Simulation summary

Q: What does PBE0-D3(BJ)//ωB97X-D3(BJ) give for gaseous Sn(SH)4 (name: tetrakis(sulfanyl)tin) (remark: not checked against measurements)?
A: The vertical ionization energy is 9.24 eV, the IE_ad is 8.81 eV, the vertical electron affinity is 0.47 eV, the adiabatic electron affinity Eea is 1.58 eV and the vertical detachment energy of the anion is 2.71 eV.

Task: estimate the RPBE on r²SCAN geometries result for gallium replacing platinum at the intrinsic stacking fault on the (111) plane in Pt (Fm-3m) (remark: not checked against measurements).
Answer: segregation energy at the site closest to the fault plane (negative = bound) -0.020 eV and E_seg at the most stable site near the fault, negative for binding -0.034 eV

Q: What does transition-state theory on optB88-vdW//r²SCAN+rVV10 give for the reaction [C8H11O2Si]* + Ru(tmm)(CO)3 → [C8H11O2Si]Ru(tmm)(CO)2* + CO (Ru(tmm)(CO)3 = tricarbonyl(trimethylenemethane)ruthenium) at a full inhibitor layer of trimethoxy(phenyl)silane (bound by SiPh(OMe)3 + H* → SiC8H11O2* + CH4O; 2.1 per nm²), less one molecule per cell, on a-SiO2 with a surface OH coverage of 4.1 per nm² (1.45 nm² supercell, gas pressure 10 Pa) (remark: not checked against measurements; an unconfirmed saddle; one patch of a glass that a learned potential made; the reference layer relaxed to a lower form; the separated products may be too high; the slab has a lower form; with estimated vibrations)?
A: The log10 of net reaction events per site per second at 150 °C, disregarding competing reactions is -18.8, the log10 of net reaction events per site per second at 250 °C, disregarding competing reactions is -15.6 and the log10 of net reaction events per site per second at 350 °C, disregarding competing reactions is -13.3.

Task: estimate the LAK ΔSCF on r²SCAN geometries result for an In atom (with a share of the trapped electrons; neighbours O at 2.11, 2.12, 2.15 and 2.42 Å; nearest metal Zn at 2.73 Å; 1.71 Å from the defect) at an O vacancy (charge 0; the missing O was bonded to 2 In and 2 Zn; nearest metals In at 1.7 Å, Zn at 1.9 Å, In at 2.1 Å, Zn at 2.1 Å and Ga at 3.4 Å) in low-density a-InGaZnO4 model with ρ = 5.24 g·cm⁻³ (remark: not checked against measurements; a learned potential made the glass).
Answer: In 3d XPS binding energy shift vs. the mean over In atoms in the defect-free film -0.72 eV

Task: estimate the r²SCAN+rVV10//rev-vdW-DF2 result for N(CH3)2 loss from WO(N(CH3)2)* to give WO* + N(CH3)2* on tungsten (110) (remark: this method puts whole depositions too far uphill).
Answer: reaction energy at infinite separation of the adsorbed species 0.86 eV

Q: What does r²SCAN+rVV10 on rescaled r²SCAN geometries give for O bound to the Al vacancy in Ir-Al compound IrAl (Pm-3m) (remark: not checked against measurements; the real crystal is probably full of vacancies, unlike this ideal one)?
A: The log10 of the vacancy-to-host-atom ratio at which half of the oxygen is trapped at 100 °C is -9.2, the log10 of the vacancy-to-host-atom ratio at which half of the oxygen is trapped at 400 °C is -5.6 and the log10 of the vacancy-to-host-atom ratio at which half of the oxygen is trapped at 800 °C is -3.9.

Task: estimate the ωB97M-V/SMD//B3LYP-D4 result for the rupture of the Si–Br bond of the post-halogen-etch silicon model cluster Si(SiH3)3–Br by HF(aq) (no further explicit waters, etchant at 1 mol/L, direct path with no adduct) (remark: this method missed its lab check; the change with temperature is unreliable).
Answer: ΔG‡ at 80 °C (maximum rise in G from the reactants or any prior minimum) 154.7 kJ mol⁻¹ and common logarithm of the transition-state theory (TST) rate per bond per second in 1 molar etchant at 80 °C -10.0

Q: What does r²SCAN+rVV10 give for a free-standing (101) film of 8 cation layers cut from polar orthorhombic (Pca21) HfO2 (polar axis c, with 3 × (O replaced by 2 F) on each face per 36 Å² cell) (remark: not checked against measurements; it may have no barrier to the lower form; only metastable)?
A: The effective coordination number (ECoN) of cation layer 7 from the positive polar face is 6.6 and the effective coordination number (ECoN) of cation layer 8 from the positive polar face is 5.8.